formula  symmetry  case  functional  cubic forces at classical thermal displacements percent of harmonic  four phonon percent of heat carrying phonons scattering  tunnelling percent of conductivity
tetragonal BiFeO<sub>4</sub>  I4<sub>1</sub>md  T = 600 K  r2SCAN+U  22  8  10
orthorhombic LaTiAsO<sub>2</sub>  Cmcm  T = 300 K  r²SCAN  17  10  3
orthorhombic Sc<sub>2</sub>InIrO<sub>8</sub>  Cmmm  T = 600 K  r²SCAN  22  13  10
inverse spinel magnesium orthostannate  Imma  T = 600 K  r²SCAN  22  6  6